Computed values

Formula	Space group	System	Theory	Work function [eV]
Zr2NiAs	P21/m	(100) surface, no spin	DFT-r2SCAN	4.07